Crystal & Space group & System & Method & Result \\
\hline
Na$_{2}$In$_{4}$I$_{3}$Cl$_{3}$ & C2 & - & r²SCAN & energy of formation -1.1 eV per atom \\
CaLa$_{2}$TiO$_{6}$ & R$\bar{3}$ & - & HSE06 & calculated band gap 5.0 eV \\
ordered Mg$_{0.75}$Zn$_{0.25}$O & Pm & - & PBEsol on HSE06 bands + spin-orbit coupling & electron mobility at 300 K (mean over directions) 153.7 cm²/(V s) \\
BaSrMo2O8 & Pm & +0.8% biaxial strain in the (100) plane & HSE06 & lattice constant a 4.547 Å; lattice constant b 5.902 Å; lattice constant c 7.557 Å; density 4.472 g/cm³; mean distance to the nearest neighbour 1.881 Å; shortest distance from Mo to its first shell of neighbours 1.732 Å \\
EuOH & R$\bar{3}$m & - & PBEsol+SOC & largest spin moment on one atom 6.026 μB; largest orbital moment on one atom, in size 0.868 μB \\
SrAgPt2Sn & I-4m2 & on the lattice of SrMgPt2Sn & r²SCAN & resistivity at 300 K 20 μΩ cm \\
AgSbS & Pmn21 & - & HSE06 & calculated band gap 0.0 eV \\
MoRuNi$_{2}$ & I$\bar{4}$m2 & - & r²SCAN & resistivity times mean free path, ρλ (in the basal plane) 10.62 10⁻¹⁶ Ω m²; resistivity times mean free path, ρλ (along c) 7.937 10⁻¹⁶ Ω m² \\
L10 FePt & P4/mmm & uniaxially strained by +3% along [100] & HSE12s & lowest optical phonon at the zone centre (negative if imaginary) 162.5 cm⁻¹ \\
Cs$_{2}$Pb$_{2}$I$_{3}$Cl$_{2}$Br & Amm2 & - & BEEF-vdW & calculated band gap 1.9 eV \\
Mo$_{2}$CSi & P6$_{3}$/mmc & - & r²SCAN & density of states within about 0.2 eV of the Fermi level 0.572 states/eV per atom \\
MgTiCuZn & F$\bar{4}$3m & - & SevenNet-l3i5 (machine-learned potential) & volume 16 Å³ per atom \\